hexagonal C(0001) on top of pyrochlore Bi₂Ir₂O₇(111) by r2SCAN+rVV10 -> work of separation 0.502 J/m², shortest distance across 2.90 Å, contact potential 0.313 eV
rhombohedral AlF₃(101̄4) on top of cubic K₂PtCl₆(110) by r2SCAN+rVV10 -> work of separation 0.588 J/m², shortest distance across 2.43 Å, interface dipole 1.82 eV
Fe(110)/scheelite-structured BaWO₄(001) by r2SCAN+rVV10 (remark: this method failed a lab check: a work of adhesion's change between two substrates) -> work of separation 1.08 J/m², work of adhesion (at most twice the metal's surface energy) 1.08 J/m², contact angle 128 degrees
3C-Ag(100) on top of cubic SnTe(100), lattice match 3 by r2SCAN+rVV10 -> shortest distance across 2.80 Å, interface dipole 0.110 eV
face-centered cubic Al(100) on top of orthorhombic Ru₅Si₃(010), lattice match 2 by r2SCAN+rVV10 -> work of separation 3.55 J/m², shortest distance across 2.37 Å, contact potential -0.424 eV
D8m W₅Si₃(100) on top of cubic TaN(100) by r2SCAN+rVV10 -> work of separation 2.27 J/m², shortest distance across 2.08 Å, contact potential 1.39 eV
tetragonal Ba₂ZnN₂(001) on top of cubic SrTe(100) by r2SCAN+rVV10 -> work of separation 0.470 J/m², shortest distance across 2.42 Å, interface dipole -1.16 eV
monoclinic InGa₂N₃ (space group Cm, monoclinic) by HSE06 with spin-orbit coupling where it matters, over all directions -> mean electron mass 0.17 electron masses
t-HfO₂(101) on top of monoclinic MgV₂O₆(001), lattice match 2 by r2SCAN+rVV10 -> work of separation 1.05 J/m², shortest distance across 1.92 Å, interface dipole 0.705 eV
cubic SiGe(110)/monoclinic SrNb₂O₆(010) heterojunction by r2SCAN+rVV10 with HSE06 band edges -> valence offset (film less substrate) 4.18 eV, conduction offset (film less substrate) 0.682 eV
cubic NaCl(100)/tetragonal NdOBr(001) heterojunction by r2SCAN+rVV10 with HSE06 band edges (remark: 4f levels left out) -> valence offset (film less substrate) -0.161 eV, conduction offset (film less substrate) 1.03 eV
Pnma Ca2Ge(100) on Fm-3m MgO(100) by r2SCAN+rVV10 -> work of separation 0.510 J/m², shortest distance across 2.36 Å, interface dipole 0.598 eV
PtTe2 on In2Se3-oct by r2SCAN+rVV10 (remark: unreliable, as it has next to no gap) -> binding energy 15.0 meV/Å², spacing 3.53 Å, interface dipole -0.409 eV
antimonene on ZrSe2 by r2SCAN+rVV10 (remark: unreliable, as it has next to no gap) -> binding energy 13.1 meV/Å², spacing 3.56 Å, interface dipole -0.305 eV
hexagonal Tb(0001) on top of bixbyite-type Pr₂O₃(110), lattice match 2 by r2SCAN+rVV10 -> shortest distance across 2.13 Å, interface dipole 2.23 eV
1L-AlOCl/1L-In2Se3-tet by r2SCAN+rVV10 -> binding energy 10.4 meV/Å², spacing 3.44 Å, interface dipole -0.0834 eV